compound & space group & system & method & remark & result & measured \\
\hline
ordered Hg$_{0.75}$Zn$_{0.25}$Au$_{2}$O$_{4}$ & P$\bar{4}$m2, tetragonal & - & a fit to the RPA's screening (on r²SCAN's bands) & - & inverse range of the dielectric screening 1.33 Å⁻¹ & - \\
N3 Y1 Zr2 & P4/nmm, tetragonal & - & PBEsol with the coupling to phonons & - & Sommerfeld coefficient 6.09 mJ/(mol K²) & - \\
Co3 Li1 Ni4 Si14 & Immm, orthorhombic & (0 1 0) surface, NM calculation & DFT-r2SCAN & - & surface formation energy 1.11 J/m2 & - \\
S2 Ti1 & R$\bar{3}$m, rhombohedral & - & r²SCAN+D4 & - & energy per unit area required to peel a layer from the bulk 17.5 meV/Å^2 & - \\
ZnGaAl2 & P4/mmm & - & vdW-DF-cx & - & density 4.85 g/cm3; ΔE vs. competing phases 39 meV/atom; D(E$_{F}$) 0.36 per eV per atom & - \\
As1 Se4 Te1 & C2/m, monoclinic & - & G0W0@r²SCAN & - & quasiparticle band narrowing at the Fermi energy (G₀W₀ on top of r²SCAN) 0.00 %; occupied band width W$_{occ}$ (G0W0 starting from r²SCAN) 6.31 eV; G_0W_0(r²SCAN) QP spectral weight Z at the Fermi energy 0.69 & - \\
CaNb2O4 & Pbcm & - & DFT-r2SCAN & - & density 5.47 g/cm3; ΔE vs. competing phases -80 meV/atom; cohesion energy 6.69 eV atom⁻¹ & - \\
Re1 S4 V1 & Pmma, orthorhombic & - & r²SCAN+rVV10 & - & calculated smallest direct gap 0.57 eV & - \\
N1 Nb2 O3 & Imm2, orthorhombic & - & DFT-r2SCAN & - & mean atomic volume 12.7 Å3/atom & - \\
Ge1 O3 Ti1 & R3m, rhombohedral & - & r²SCAN+rVV10 & - & density 4.63 g/cm3; ΔE vs. competing phases 159 meV/atom; cohesion energy 5.94 eV atom⁻¹ & - \\
As4 Cu1 Ga1 Si2 & I$\bar{4}$, tetragonal & - & DFT-HSE06 & - & highest Γ-point phonon frequency without LO–TO splitting (HSE06) 406 cm⁻¹; IR intensity of the strongest mode (HSE06) 531 km/mol per formula unit; total IR intensity per unit volume (HSE06) 7.46 km/mol per Å³; HSE06 intensity of the strongest IR band as a share of the total IR intensity 42 %; position of the strongest IR peak (HSE06) 406 cm⁻¹ & - \\
CaNi2CuZn2 & Cmmm & - & DFT-r2SCAN & - & ΔH$_{f}$ -0.24 eV atom⁻¹ & - \\
perovskite KCuF3 & I4/mcm & - & DFT-r2SCAN & - & minimum zone-centre optical phonon frequency over the two magnetic orderings 27 cm⁻¹; spin-phonon shift at the Brillouin zone centre 40 cm⁻¹ & - \\
Ge2Sb2Te2S3 & P-3m1 & - & HSE06+D3 & - & magnetization M 0.00 μB/atom & - \\
aeschynite-type CaNb$_{2}$O$_{6}$ & - & - & DFT-HSE06 & - & calculated VBM–CBM gap 4.65 eV & - \\
GaSi3Se & P-3m1 & temperature: 300 & r²SCAN+rVV10 & - & r2SCAN-BTE orientationally averaged lattice thermal conductivity at room temperature in the isotopically pure limit 27.08 W/(m K); Γ$_{4ph}$/Γ$_{total}$ of heat-carrying phonons at room temperature (r2SCAN, BTE) 7.7 %; phonon mean free path at which the normalized cumulative κ$_{L}$ reaches 0.5 (BTE with r2SCAN, T = 300 K) 101.5 nm & - \\
Ga1 La1 N2 & P2$_{1}$2$_{1}$2$_{1}$, orthorhombic & - & DFT-r2SCAN & - & bulk modulus B$_{0}$ 138 GPa & - \\
O8 Sn1 Te3 & Ia$\bar{3}$, cubic & - & r²SCAN, averaged at 300 K, over all directions & - & direction-averaged hole mass 12.09 m₀ & - \\
Ca1 O2 & Pa$\bar{3}$, cubic & - & r²SCAN+rVV10 & - & density 3.05 g/cm3; ΔE vs. competing phases 76 meV/atom; cohesion energy 4.79 eV atom⁻¹ & Ca1 O2 (I4/mmm): density 3.23 g/cm³ \\
Mo1 Pt2 & Immm, orthorhombic & - & DFT-r2SCAN & - & ΔH$_{f}$ -0.39 eV atom⁻¹ & - \\
B1 Cu1 Se2 Ti2 & P3m1, trigonal & - & DFT-r2SCAN & - & mean atomic volume 15.9 Å3/atom & - \\
Cs1 Ga1 Sn1 Te4 & P4/n, tetragonal & - & r²SCAN+rVV10 & - & bulk modulus B$_{0}$ 7 GPa & - \\
Ag2 S4 Sn1 Zn1 & I$\bar{4}$2m, tetragonal & - & derived from AMSET without the carriers' screening of phonons (r²SCAN's bands fitted to HSE06's, with spin-orbit coupling), and from the phonons' Boltzmann equation (r²SCAN) & - & p-type zT_max at 600 K with κ$_{lat}$ extrapolated from 300 K 0.67 & - \\
LiTaCoGa & F-43m & - & r²SCAN+rVV10 & - & magnetization M 0.00 μB/atom & - \\
Po2 Te1 & P4/mmm, tetragonal & - & DFT-r2SCAN & - & charge-current spin polarization P$_{j}$ (majority spin positive) 0.00 %; ω$_{p}$,min over all directions 9.53 eV; highest Drude plasma frequency along any direction 10.54 eV; ρ$_{0λ}$ 7.6 10⁻¹⁶ Ω m²; ρλ along the best axis 7.2 10⁻¹⁶ Ω m²; product of bulk resistivity and mean free path along the least favourable axis 8.4 10⁻¹⁶ Ω m² & - \\
Ba1 O6 Sn2 Tl1 & Fm$\bar{3}$m, cubic & - & r²SCAN+rVV10 & - & ΔH$_{f}$ -1.90 eV atom⁻¹ & - \\
Li2MgSe2 & R3m & bands: hse06, direction: fastest, kelvin: 300, field: 100, length: 50, alpha: 0.63 & ensemble Monte Carlo (on r²SCAN's valleys corrected by HSE06, with an input set by hand) & with an input chosen by hand & maximum of the electron velocity–field curve 1.35 10⁷ cm/s; electric field to reach 90% of the maximum electron drift velocity 96 kV/cm; drop in electron drift velocity from its peak to its value at twice the peak field 11 %; drift velocity of electrons in an electric field of 100 kV/cm 1.24 10⁷ cm/s; average electron energy at 100 kV/cm 0.104 eV; average electron transit velocity for the first 50 nm traveled in a 100 kV/cm field 1.22 10⁷ cm/s & - \\
RbCu2TaTe4 & Ama2 & - & DFT-HSE06 & - & calculated VBM–CBM gap 1.78 eV & - \\
Cu1 Sc1 Sn1 & F$\bar{4}$3m, cubic & (1 1 0) surface & DFT-r2SCAN & - & electron work function 4.11 eV & - \\
Y3AlPo6 & Cmc21 & temperature: 900, bands: hse06, carriers: holes, doping: 19 & perturbation theory (r²SCAN) & - & optical dielectric constant (AMSET input) 10.2 & - \\
H4 Li1 N1 O4 Se1 & Pna2$_{1}$, orthorhombic & - & r²SCAN, averaged at 300 K, over all directions & - & direction-averaged hole mass 11.73 m₀ & - \\
Ga4 P4 S1 Zn1 & R3m, rhombohedral & temperature: 300 & r²SCAN+rVV10 & - & κ$_{L}$ along c at room temperature (r2SCAN-BTE) 34.27 W/(m K) & - \\